First-principles data

crystal & system & method & remark & parent-crystal ΔE vs. bulk monoclinic (P21/c) [meV per cation] \\
\hline
slab model of the cubic ZrO$_{2}$ (110) surface (Fm-3m, free-standing, 12 cation layers) & bare slab, symmetry preserved & r2SCAN on r2SCAN+rVV10 geometries & not checked against measurements & 167.6 \\
t-Hf$_{0.5}$Zr$_{0.5}$O$_{2}$ (110) slab in vacuum (P42/nmc, 4 cation layers) & indexed on a 3.6 × 3.6 × 5.2 Å cell, Hf and Zr in alternate planes, in-plane lattice relaxed, with areas as cut, bare, held to its symmetry & LDA on r2SCAN+rVV10 geometries & not checked against measurements & 84.7 \\
t-HfO$_{2}$ (110) slab in vacuum (P42/nmc, 6 cation layers) & indices defined for lattice constants 3.6, 3.6, 5.2 Å, nothing adsorbed, not allowed to lower its symmetry & PBEsol on r2SCAN+rVV10 geometries & not checked against measurements & 134.8 \\